| compound | space group | theory | result |
|---|---|---|---|
| ZnCoHf2 | #123 | r²SCAN | elastic constant (C11) 195 GPa; elastic constant (C12) 102 GPa; elastic constant (C13) 108 GPa; elastic constant (C33) 184 GPa; elastic constant (C44) 81.9 GPa; elastic constant (C66) 72.0 GPa |
| Sn5In4 | #12 | r²SCAN | elastic constant (C44) 18.5 GPa; elastic constant (C55) 18.0 GPa; elastic constant (C66) 13.9 GPa; elastic constant (C15) 0.0 GPa; elastic constant (C25) -0.6 GPa; elastic constant (C35) 0.6 GPa |
| GaSc4GeN2 | #187 | r²SCAN | states at the Fermi level per eV per atom of its element (Sc 3d) 0.65; states at the Fermi level per eV per atom of its element (Ga 4s) 0.031; states at the Fermi level per eV per atom of its element (Ga 4p) 0.34; states at the Fermi level per eV per atom of its element (Ge 4s) 0.012; states at the Fermi level per eV per atom of its element (Ge 4p) 0.19; states at the Fermi level per eV per atom of its element (N 2p) 0.022 |
| HfZr2C2 | Immm | r²SCAN | elastic constant (C44) 80.3 GPa; elastic constant (C55) 104 GPa; elastic constant (C66) 121 GPa |
| AlCuPdSr | #160 | r²SCAN | colour CIELAB (L*) 82; colour CIELAB (a*) 5; colour CIELAB (b*) 10; colour CIELAB (C*) 12 |
| C11H13N5O5 | #1 | r2SCAN+rVV10 | electron mass (at 2° from a) 2.0 m_e; electron mass (at 10° from b) 32 m_e |
| GaLa2Ca | #63 | r²SCAN | plasma frequency 2.19 eV; rms Fermi velocity 2.70 ×10⁵ m/s; resistivity times mean free path 29.8 ×10⁻¹⁶ Ω m²; lowest plasma frequency 1.22 eV; highest plasma frequency 2.87 eV; resistivity times mean free path along best axis 18.2 ×10⁻¹⁶ Ω m² |
| CrRu3Ga2 | P4/mmm | r²SCAN | permittivity at 633 nm (ε1) 0.99; permittivity at 633 nm (ε2) 27 |
| Cu3YSr2O7 | #47 | r²SCAN | log moment slope with log volume 1.01; hydrostatic bulk modulus 137 GPa |
| LiCuGa2S4 | I-4 | r²SCAN | mean Bader basin volume (Li) 3.5 Å³; mean Bader basin volume (Cu) 14.3 Å³; mean Bader basin volume (Ga) 12.5 Å³; mean Bader basin volume (S) 27.6 Å³ |
| Pd3Li2Ge | #164 | r²SCAN | plasma frequency 5.25 eV; rms Fermi velocity 4.90 ×10⁵ m/s; resistivity times mean free path 10.5 ×10⁻¹⁶ Ω m²; lowest plasma frequency 4.94 eV; highest plasma frequency 5.39 eV; resistivity times mean free path along best axis 9.63 ×10⁻¹⁶ Ω m² |
| Ti4Nb2In2C | I4/mmm | r²SCAN | volume 16.6 Å³ per atom |
| C9H10NO9Tb | #2 | r2SCAN+rVV10 | electron mass within layers 31 m_e; electron density of states mass 14 m_e; effective density of conduction states at 300 K 1.3e+21 per cm³; distance to the next conduction band 0.00 eV; hole density of states mass 17 m_e; effective density of valence states at 300 K 1.8e+21 per cm³ |
| Y2TlCsSe4 | #187 | r2SCAN+rVV10 | electron mass (in the ab plane) 0.50 m_e; electron mass (along c) 24 m_e |
| Zn3Au4Sr2Si | #115 | r²SCAN | plasma frequency 4.26 eV; rms Fermi velocity 6.90 ×10⁵ m/s; resistivity times mean free path 20.0 ×10⁻¹⁶ Ω m²; lowest plasma frequency 2.91 eV; highest plasma frequency 4.80 eV; resistivity times mean free path along best axis 15.6 ×10⁻¹⁶ Ω m² |
| MnSb2F8 | C2/m | r2SCAN+U+rVV10 | field gradient Vzz (Mn) 2.29 ×10²¹ V/m²; field gradient's asymmetry (Mn) 0.53; quadrupole coupling size (Mn) 18.3 MHz; highest NQR line (Mn) 5.22 MHz; field gradient Vzz (Sb) -30.9 ×10²¹ V/m²; field gradient's asymmetry (Sb) 0.19 |